Computed values

formula; system; functional; remark; result
bare Si0.5Ge0.5(100) in the p(2×2) buckled-dimer reconstruction; reaction PCl3 → PCl2* + Cl*, simulation cell cross-section 1.22 nm²; r2SCAN+rVV10; one random arrangement of the alloy; "newly formed P-Ge bond length in the product 2.37 Å; newly formed Cl-Si bond length in the product 2.08 Å"
H-terminated Ge(110); "reaction PH3(g) + H* → PH2* + H2(g) (exchange with a surface group; the two bonds swap partners) at a surface Ge atom, periodic surface cell, 1.36 nm²"; r2SCAN+rVV10; -; new P-Ge bond length in the product 2.35 Å